- α-Al2O3 (space group R-3c), C on Al's site next to Zr on Al's site, charge -1, spin 1/2, about C1 symmetry, nucleus: O with 3 Al at 1.78 to 1.92 Å and 1 Zr at 2.82 Å, 2.7 Å from the atom with the most spin: HSE06 (remark: this charge is never the stable one) ¹⁷O principal hyperfine coupling constant (smallest in magnitude) -2.29 MHz, principal component of A(¹⁷O) with the second-largest magnitude -2.46 MHz, ¹⁷O principal hyperfine coupling constant (largest in magnitude) -7.12 MHz, core correction A$_{1c}$ to the ¹⁷O Fermi-contact hyperfine coupling 1.00 MHz